formula  system  theory  remark  Fermi level, counted upwards from the conduction band minimum, at which the ion takes two electrons and parts into a neutral O vacancy and a distant ion (charge +1) [eV]
fluorine substituting for oxygen in amorphous indium gallium zinc oxide (In:Ga:Zn = 5:1:6)  at an O position whose bonds to In were 1.99, 2.19, 2.20 and 2.24 Å long before the defect was created  HSE06 (relaxed in HSE06)  a learned potential made the glass; not checked against measurements; one site in one model  0.07
F on O's site in amorphous In-Ga-Zn oxide (In:Ga:Zn = 1:3:2)  at an O site originally bonded to Ga at 1.87 Å, In at 2.07 Å, In at 2.07 Å  DD-PBE0  a learned potential made the glass; not checked against measurements; one site in one model  -0.35
fluorine substituting for oxygen in amorphous indium gallium zinc oxide (In:Ga:Zn = 10:1:1)  at an O position whose bonds to In were 2.15, 2.15, 2.21 and 2.21 Å long before the defect was created  DFT (r2SCAN)  a learned potential made the glass; not checked against measurements; one site in one model  0.99
F on O's site in amorphous In-Ga oxide (In:Ga = 2:1)  at an O site originally bonded to Ga at 1.81 Å, In at 2.14 Å, In at 2.28 Å  DFT (r2SCAN)  a learned potential made the glass; not checked against measurements; one site in one model  1.10
O-site F in amorphous In-Ga mixed oxide ([In]:[Ga] = 1:5)  at the position of a host O atom formerly bound to Ga (1.83 Å), Ga (1.95 Å) and Ga (1.95 Å)  DFT (r2SCAN)  a learned potential made the glass; not checked against measurements; one site in one model  0.99
Cl occupying the oxygen site in underdense a-InGaZnO4 (ρ = 4.75 g cm⁻³)  O site with bonds of 1.88 Å to Ga, 2.01 Å to Zn, and 2.26 and 2.45 Å to In before substitution  DFT (r2SCAN)  a learned potential made the glass; not checked against measurements; one site in one model  0.03
chlorine substituting for oxygen in amorphous indium gallium zinc oxide (In:Ga:Zn = 2:1:1)  site-averaged  HSE06 (relaxed in HSE06)  a learned potential made the glass; not checked against measurements; the sites that gave a value needn't be typical  0.33
F on O's site in amorphous In-Ga-Zn oxide (In:Ga:Zn = 1:1:2)  at an O site originally bonded to Ga at 1.83 Å, Zn at 1.95 Å, Zn at 1.97 Å, Zn at 2.05 Å  DFT (r2SCAN)  a learned potential made the glass; not checked against measurements; one site in one model  0.50
O-site F in amorphous Ga-Zn mixed oxide ([Ga]:[Zn] = 1:2)  threefold O site in the pristine host, with Ga at 1.82 Å and Zn at 1.92 and 1.99 Å  DD-PBE0  a learned potential made the glass; not checked against measurements; one site in one model  -0.20
O-site Cl in amorphous In-Zn mixed oxide ([In]:[Zn] = 1:3)  on the O site with neighbors In (2.08 Å), In (2.11 Å), Zn (2.15 Å) and In (2.35 Å) in the pristine host  HSE06 (relaxed in HSE06)  a learned potential made the glass; not checked against measurements; one site in one model; includes a lasting rearrangement of the glass  0.33
O-site F in amorphous In-Zn mixed oxide ([In]:[Zn] = 5:1)  O site, originally CN = 3 with r(O–Zn) = 1.87, 1.91 Å and r(O–In) = 2.03 Å  HSE06 (relaxed in HSE06)  a learned potential made the glass; not checked against measurements; one site in one model  0.92